Simulation summary

Q: What does DFT-PBEsol give for monoclinic ordered Zr0.75Ti0.25SiO4 in #5 (remark: doubtful: it relaxed to a cell whose proportions differ from the given one's by over 8%)?
A: The atomic volume is 10 Å3/atom.

Q: What does PET-OMat-S (machine-learned potential) give for monoclinic ordered Cu2Al0.5In0.5S3 in #8?
A: The atomic volume is 19 Å3/atom.

Q: What does DFT-r2SCAN give for tetragonal Ca4AgAuCu8As6 in #121?
A: The atomic volume is 18 Å3/atom.

Task: estimate the SevenNet-0 (machine-learned potential) result for orthorhombic Sc3Ru2Co in #65.
Answer: atomic volume 16 Å3/atom